P213 RuSi(110) on F-43m GaP(110) | r2SCAN+rVV10 with HSE06 band edges | valence band step from the substrate to the film 0.98 eV | conduction band step from the substrate to the film -0.54 eV
TaSi2 on Si(110), with segregated Pt | r²SCAN | areal energy density of the interface 1.10 J/m2
GaSb/In0.375Al0.625As0.4375Sb0.5625 on a (001) GaSb substrate | HSE06 + SOC | conduction band step from the first layer to the second layer 0.115 eV | valence band step from the second layer to the first layer 0.502 eV | computed band gap of the first layer 0.589 eV | computed band gap of the second layer 1.206 eV
Be on F-terminated diamond(111) | r2SCAN with HSE06 band edges (remark: this method failed its lab check) | electron injection barrier 1.98 eV | hole injection barrier 3.32 eV